Calculated properties

| Compound | Space group | Functional | Remark | top zone-centre optical mode [cm^-1] |
|---|---|---|---|---|
| Pt2Cu5Ni | I4/mmm | EAM (force field) | without LO-TO splitting | 283 |